- HfSiO4 in I41/amd: TPSS hole effective mass m_h* harmonically averaged over directions 2.342 m_0
- MgZnO2 in P4/mmm, +4.5% shear strain between [001] and [100]: AM05+U (remark: doubtful) hole effective mass m_h* harmonically averaged over directions 0.802 m_0